Simulation summary

a-InZnO (In:Zn = 5:1), Zn atom (bonded to 5 O; 3.11 Å from the defect) at interstitial H (charge -1; as a hydroxyl; nearest metals In at 2.6 Å, In at 2.7 Å, In at 2.8 Å, In at 2.9 Å and In at 2.9 Å) by r²SCAN (remark: not checked against measurements; a learned potential made the glass; it may ionize in a larger cell; metals trap two of the electrons, and in HSE06 such forms are almost never as stable as charge +1; includes a lasting rearrangement of the glass; without the cell's charged background, about 0.2 eV higher per unit of positive charge; with the core hole its sign may differ) => Zn 1s BE shift (initial state only) vs. mean Zn BE of the defect-free film 0.31 eV, initial-state chemical shift of the Zn 1s XPS binding energy from the same atom's defect-free value 0.18 eV
InGaZnO4 (amorphous, low density, 5.53 g/cm³), Zn atom (bonded to 4 O; to 5 O without the defect; 3.41 Å from the defect) at interstitial H (charge -1; as a hydroxyl; nearest metals Zn at 2.4 Å, Ga at 2.4 Å, Ga at 2.5 Å, Ga at 2.6 Å and In at 2.7 Å) by r²SCAN (remark: not checked against measurements; a learned potential made the glass; metals trap two of the electrons, and in HSE06 such forms are almost never as stable as charge +1; includes a lasting rearrangement of the glass; without the cell's charged background, about 0.2 eV higher per unit of positive charge; with the core hole its sign may differ) => Zn 1s BE shift (initial state only) vs. mean Zn BE of the defect-free film 0.22 eV, initial-state chemical shift of the Zn 1s XPS binding energy from the same atom's defect-free value 0.49 eV
amorphous indium gallium zinc oxide with an atomic ratio of In:Ga:Zn = 1:3:2, Zn atom (bonded to 4 O; 2.66 Å from the defect) at interstitial H (charge +1; as a hydroxyl; nearest metals Ga at 2.3 Å, Zn at 2.7 Å, In at 2.7 Å, Ga at 2.9 Å and In at 2.9 Å) by r²SCAN (remark: not checked against measurements; a learned potential made the glass; without the cell's charged background, about 0.2 eV higher per unit of positive charge; with the core hole its sign may differ) => Zn 1s BE shift (initial state only) vs. mean Zn BE of the defect-free film 0.15 eV, initial-state chemical shift of the Zn 1s XPS binding energy from the same atom's defect-free value 0.21 eV
a-InZnO (In:Zn = 1:5), Zn atom (bonded to 5 O; to 4 O without the defect; 2.46 Å from the defect) at an O vacancy holding two H (charge +2; as one H on metal and a hydroxyl; the missing O was bonded to 1 In and 3 Zn; nearest metals Zn at 1.9 Å, Zn at 2.2 Å, In at 2.3 Å, Zn at 2.8 Å and Zn at 3.1 Å) by r²SCAN (remark: not checked against measurements; a learned potential made the glass; without the cell's charged background, about 0.2 eV higher per unit of positive charge; with the core hole its sign may differ) => Zn 1s BE shift (initial state only) vs. mean Zn BE of the defect-free film 0.12 eV, initial-state chemical shift of the Zn 1s XPS binding energy from the same atom's defect-free value 0.20 eV
a-GaZnO (Ga:Zn = 1:1), Zn atom (bonded to 4 O; 3.65 Å from the defect) at interstitial H (charge -1; as H on metal; nearest metals Ga at 1.6 Å, Zn at 2.4 Å, Ga at 3.0 Å, Ga at 3.2 Å and Zn at 3.3 Å) by r²SCAN (remark: not checked against measurements; a learned potential made the glass; usually not the lowest form at this charge; without the cell's charged background, about 0.2 eV higher per unit of positive charge; with the core hole its sign may differ) => Zn 1s BE shift (initial state only) vs. mean Zn BE of the defect-free film 0.00 eV, initial-state chemical shift of the Zn 1s XPS binding energy from the same atom's defect-free value 0.06 eV
amorphous In-Zn oxide (In:Zn = 1:3), Zn atom (bonded to 4 O; to 5 O without the defect; 2.94 Å from the defect) at interstitial H (charge -1; as a hydroxyl; nearest metals In at 2.4 Å, Zn at 2.5 Å, Zn at 2.6 Å, Zn at 2.8 Å and Zn at 2.9 Å) by r²SCAN (remark: not checked against measurements; a learned potential made the glass; it may ionize in a larger cell; metals trap two of the electrons, and in HSE06 such forms are almost never as stable as charge +1; includes a lasting rearrangement of the glass; without the cell's charged background, about 0.2 eV higher per unit of positive charge; with the core hole its sign may differ) => Zn 1s BE shift (initial state only) vs. mean Zn BE of the defect-free film 0.27 eV, initial-state chemical shift of the Zn 1s XPS binding energy from the same atom's defect-free value 0.34 eV
amorphous In-Ga-Zn oxide (In:Ga:Zn = 4:1:1), Zn atom (bonded to 4 O; to 5 O without the defect; 3.42 Å from the defect) at interstitial H (charge -1; as a hydroxyl; nearest metals Zn at 2.5 Å, In at 2.8 Å, In at 2.8 Å, Ga at 3.0 Å and Ga at 3.1 Å) by r²SCAN (remark: not checked against measurements; a learned potential made the glass; it may ionize in a larger cell; metals trap two of the electrons, and in HSE06 such forms are almost never as stable as charge +1; without the cell's charged background, about 0.2 eV higher per unit of positive charge; with the core hole its sign may differ) => Zn 1s BE shift (initial state only) vs. mean Zn BE of the defect-free film 0.06 eV, initial-state chemical shift of the Zn 1s XPS binding energy from the same atom's defect-free value 0.13 eV
a-InZnO (In:Zn = 1:1), Zn atom (bonded to 5 O; to 4 O without the defect; 3.91 Å from the defect) at an O vacancy (charge 0; the missing O was bonded to 2 In and 1 Zn; nearest metals In at 1.7 Å, Zn at 1.7 Å, In at 1.8 Å, Zn at 3.4 Å and Zn at 3.5 Å) by r²SCAN (remark: not checked against measurements; a learned potential made the glass; with the core hole its sign may differ) => Zn 1s BE shift (initial state only) vs. mean Zn BE of the defect-free film -0.06 eV, initial-state chemical shift of the Zn 1s XPS binding energy from the same atom's defect-free value -0.23 eV
amorphous indium gallium zinc oxide with an atomic ratio of In:Ga:Zn = 4:2:3, Zn atom (bonded to 4 O; 3.65 Å from the defect) at an O vacancy (charge +2; the missing O was bonded to 2 In, 1 Ga and 1 Zn; nearest metals In at 2.0 Å, Zn at 2.3 Å, Ga at 2.3 Å, In at 2.7 Å and In at 3.4 Å) by r²SCAN (remark: not checked against measurements; a learned potential made the glass; the structure isn't a minimum in HSE06; without the cell's charged background, about 0.2 eV higher per unit of positive charge; with the core hole its sign may differ) => Zn 1s BE shift (initial state only) vs. mean Zn BE of the defect-free film 0.15 eV, initial-state chemical shift of the Zn 1s XPS binding energy from the same atom's defect-free value 0.02 eV
amorphous indium gallium zinc oxide with an atomic ratio of In:Ga:Zn = 5:1:6, Zn atom (bonded to 4 O; 1.91 Å from the defect) at an O vacancy (charge +2; the missing O was bonded to 2 In and 2 Zn; nearest metals Zn at 1.9 Å, In at 2.2 Å, In at 2.3 Å, Zn at 2.6 Å and Ga at 3.2 Å) by r²SCAN (remark: not checked against measurements; a learned potential made the glass; without the cell's charged background, about 0.2 eV higher per unit of positive charge; with the core hole its sign may differ) => Zn 1s BE shift (initial state only) vs. mean Zn BE of the defect-free film 0.06 eV, initial-state chemical shift of the Zn 1s XPS binding energy from the same atom's defect-free value 0.24 eV
amorphous indium gallium zinc oxide with an atomic ratio of In:Ga:Zn = 1:1:4, Zn atom (bonded to 5 O; 3.75 Å from the defect) at an O vacancy holding two H (charge +2; as one H on metal and a hydroxyl; the missing O was bonded to 2 Ga and 1 Zn; nearest metals Ga at 1.8 Å, Zn at 1.9 Å, Ga at 2.0 Å, Ga at 3.2 Å and Ga at 3.4 Å) by r²SCAN (remark: not checked against measurements; a learned potential made the glass; without the cell's charged background, about 0.2 eV higher per unit of positive charge; with the core hole its sign may differ) => Zn 1s BE shift (initial state only) vs. mean Zn BE of the defect-free film 0.13 eV, initial-state chemical shift of the Zn 1s XPS binding energy from the same atom's defect-free value 0.03 eV
amorphous Ga-Zn oxide (Ga:Zn = 1:5), Zn atom (bonded to 4 O; 3.25 Å from the defect) at an O vacancy holding one H (charge -1; as H on metal; the missing O was bonded to 1 Ga and 3 Zn; nearest metals Zn at 1.4 Å, Zn at 1.9 Å, Zn at 2.0 Å, Ga at 2.3 Å and Zn at 3.3 Å) by r²SCAN (remark: not checked against measurements; a learned potential made the glass; it may ionize in a larger cell; metals trap two of the electrons, and in HSE06 such forms are almost never as stable as charge +1; without the cell's charged background, about 0.2 eV higher per unit of positive charge; with the core hole its sign may differ) => Zn 1s BE shift (initial state only) vs. mean Zn BE of the defect-free film -0.32 eV, initial-state chemical shift of the Zn 1s XPS binding energy from the same atom's defect-free value -0.02 eV
amorphous In-Ga-Zn oxide (In:Ga:Zn = 1:3:6), Zn atom (bonded to 4 O; to 5 O without the defect; 3.19 Å from the defect) at interstitial H (charge -1; as H on metal; nearest metals Ga at 1.6 Å, Zn at 2.0 Å, Zn at 2.1 Å, Zn at 3.2 Å and Zn at 3.3 Å) by r²SCAN (remark: not checked against measurements; a learned potential made the glass; usually not the lowest form at this charge; without the cell's charged background, about 0.2 eV higher per unit of positive charge; with the core hole its sign may differ) => Zn 1s BE shift (initial state only) vs. mean Zn BE of the defect-free film -0.30 eV, initial-state chemical shift of the Zn 1s XPS binding energy from the same atom's defect-free value -0.48 eV
a-GaZnO (Ga:Zn = 2:1), Zn atom (bonded to 3 O; to 4 O without the defect; 2.48 Å from the defect) at an O vacancy holding one H (charge -1; as H on metal; the missing O was bonded to 2 Ga and 2 Zn; nearest metals Ga at 1.1 Å, Ga at 1.7 Å, Zn at 2.5 Å, Ga at 3.2 Å and Zn at 3.4 Å) by r²SCAN (remark: not checked against measurements; a learned potential made the glass; metals trap two of the electrons, and in HSE06 such forms are almost never as stable as charge +1; includes a lasting rearrangement of the glass; without the cell's charged background, about 0.2 eV higher per unit of positive charge; with the core hole its sign may differ) => Zn 1s BE shift (initial state only) vs. mean Zn BE of the defect-free film 0.73 eV, initial-state chemical shift of the Zn 1s XPS binding energy from the same atom's defect-free value 0.98 eV
amorphous indium gallium zinc oxide with an atomic ratio of In:Ga:Zn = 3:1:2, Zn atom (bonded to 4 O; 3.19 Å from the defect) at interstitial H (charge -1; as a hydroxyl; nearest metals Zn at 2.3 Å, Ga at 2.4 Å, Zn at 2.7 Å, In at 2.8 Å and Ga at 2.8 Å) by r²SCAN (remark: not checked against measurements; a learned potential made the glass; it may ionize in a larger cell; metals trap two of the electrons, and in HSE06 such forms are almost never as stable as charge +1; includes a lasting rearrangement of the glass; without the cell's charged background, about 0.2 eV higher per unit of positive charge; with the core hole its sign may differ) => Zn 1s BE shift (initial state only) vs. mean Zn BE of the defect-free film -0.04 eV, initial-state chemical shift of the Zn 1s XPS binding energy from the same atom's defect-free value 0.01 eV
amorphous indium gallium zinc oxide with an atomic ratio of In:Ga:Zn = 1:2:1, Zn atom (bonded to 5 O; to 4 O without the defect; 3.95 Å from the defect) at an O vacancy holding two H (charge 0; as two H on metals; the missing O was bonded to 1 In, 2 Ga and 1 Zn; nearest metals Zn at 1.9 Å, Ga at 2.0 Å, In at 2.2 Å, Ga at 3.0 Å and Ga at 3.2 Å) by r²SCAN (remark: not checked against measurements; a learned potential made the glass; includes a lasting rearrangement of the glass; with the core hole its sign may differ) => Zn 1s BE shift (initial state only) vs. mean Zn BE of the defect-free film -0.35 eV, initial-state chemical shift of the Zn 1s XPS binding energy from the same atom's defect-free value -0.77 eV
amorphous indium gallium zinc oxide with an atomic ratio of In:Ga:Zn = 2:1:3, Zn atom (bonded to 4 O; 3.48 Å from the defect) (the lower in shift of 2 such) at an O vacancy (charge 0; the missing O was bonded to 2 In and 1 Zn; nearest metals Zn at 1.7 Å, In at 1.9 Å, In at 2.1 Å, In at 3.3 Å and Zn at 3.5 Å) by r²SCAN (remark: not checked against measurements; a learned potential made the glass; it may ionize in a larger cell; with the core hole its sign may differ) => Zn 1s BE shift (initial state only) vs. mean Zn BE of the defect-free film 0.18 eV, initial-state chemical shift of the Zn 1s XPS binding energy from the same atom's defect-free value 0.05 eV
a-InZnO (In:Zn = 1:2), Zn atom (bonded to 4 O; 3.03 Å from the defect) at interstitial H (charge +1; as a hydroxyl; nearest metals Zn at 2.3 Å, Zn at 2.4 Å, In at 2.4 Å, Zn at 2.4 Å and In at 2.8 Å) by r²SCAN (remark: not checked against measurements; a learned potential made the glass; without the cell's charged background, about 0.2 eV higher per unit of positive charge; with the core hole its sign may differ) => Zn 1s BE shift (initial state only) vs. mean Zn BE of the defect-free film 0.31 eV, initial-state chemical shift of the Zn 1s XPS binding energy from the same atom's defect-free value 0.01 eV
amorphous In-Ga-Zn oxide (In:Ga:Zn = 2:1:1), Zn atom (bonded to 4 O; 2.76 Å from the defect) at an O vacancy (charge +2; the missing O was bonded to 1 In, 1 Ga and 2 Zn; nearest metals Zn at 1.9 Å, In at 2.4 Å, Zn at 2.8 Å, Ga at 2.8 Å and Ga at 3.6 Å) by r²SCAN (remark: not checked against measurements; a learned potential made the glass; includes a lasting rearrangement of the glass; without the cell's charged background, about 0.2 eV higher per unit of positive charge; with the core hole its sign may differ) => Zn 1s BE shift (initial state only) vs. mean Zn BE of the defect-free film 0.31 eV, initial-state chemical shift of the Zn 1s XPS binding energy from the same atom's defect-free value 0.10 eV
amorphous indium gallium zinc oxide with an atomic ratio of In:Ga:Zn = 3:1:1, Zn atom (bonded to 4 O; 2.57 Å from the defect) at an O vacancy holding two H (charge +2; as one H on metal and a hydroxyl; the missing O was bonded to 3 In; nearest metals In at 1.8 Å, In at 2.5 Å, In at 2.7 Å, Zn at 3.3 Å and In at 3.5 Å) by r²SCAN (remark: not checked against measurements; a learned potential made the glass; without the cell's charged background, about 0.2 eV higher per unit of positive charge; with the core hole its sign may differ) => Zn 1s BE shift (initial state only) vs. mean Zn BE of the defect-free film -0.47 eV, initial-state chemical shift of the Zn 1s XPS binding energy from the same atom's defect-free value -0.29 eV